Calculated properties

At the GW (G0W0 from PBE) level, nitratine (NaNO3) (R-3c) shows a theoretical band gap of 7.2 eV.
According to DFT (PBE), the (11-20) surface of ScAlCTe (No. 160) (7.6 Å thick layer) has an ionization potential of 4.2 eV.
At the DFT (PBEsol) level, the (001) surface of B20 RhGe (4.8 Å thick layer) (remark: doubtful) shows a mean density of states in a window of roughly ±0.2 eV centred on E<sub>F</sub> of 0.384 states/eV per atom.
According to DFT (PBEsol), a neutral Ge vacancy (site 3 of 4) in Sn3SiGe4 (P3m1) (32-atom cell, from the pure elements) (remark: doubtful) has a formation energy of 1.6 eV.